DFT results

YAlB2O6 (No. 148) was studied in r²SCAN, where its high-frequency dielectric constant ε∞ (r2SCAN) equals 3.16. Within r2SCAN+rVV10, a TcMo2(10-11) slab (No. 164) is found to have a WF of 4.22 eV. Within r²SCAN, HfPt2O6 (No. 162) (temperature: 300) is found to have a κL along the highest-κ direction at 300 K (r2SCAN, BTE) of 35.20 W m-1 K-1, a Tr(κL)/3 of the isotopically pure material at 300 K (BTE, r2SCAN functional) of 31.50 W m-1 K-1, a τ_4ph⁻¹/τ_tot⁻¹ for heat-carrying modes (r2SCAN-BTE, T = 300 K) of 3.0 %, a MFP below which phonons contribute 50% of κ_lat at 300 K (r²SCAN, BTE) of 114.1 nm, a lattice contribution to the thermal conductivity along a at 300 K (Boltzmann transport, r2SCAN functional) of 35.20 W m-1 K-1 and a r2SCAN lattice thermal conductivity κL in the b direction at 300 K from the phonon Boltzmann equation of 35.20 W m-1 K-1. Within HSE, Cs2Nd2(SeO3)(TeO3)I4 (Pm) is found to have an E_f of -1.86 eV/atom. AlBa2LiS4 (No. 11) was studied in time-dependent r2SCAN, where its main EELS peak energy (TDDFT) equals 23.0 eV. ZnMgGe2As4 (No. 17) was studied in DD-RSH-CAM with spin-orbit coupling, where its theoretical bandgap energy equals 1.25 eV. Cd2Se3S (No. 6) was studied in r2SCAN's bands fitted to HSE06's (with spin-orbit coupling), where its E_CBM − E_VBM of the bands used (HSE06+SOC) equals 0.97 eV. Within HSE, HfBa2Si2O8 (No. 100) is found to have a theoretical bandgap energy of 6.04 eV. Al3Ti2Hf2 (No. 191) was studied in r²SCAN, where its volume equals 17.6 Å^3/atom. Mg8Na12GeTe12 (No. 204) was studied in r²SCAN, where its E_f equals -0.97 eV/atom. Within r²SCAN, a BiTl(211) slab (No. 221) (remark: perhaps lowered by a distortion) is found to have a surface formation energy of 0.10 J m⁻². a Cd4N2Se(102) slab (No. 82) was studied in r²SCAN (remark: perhaps lowered by a distortion), where its surface formation energy equals 0.53 J m⁻².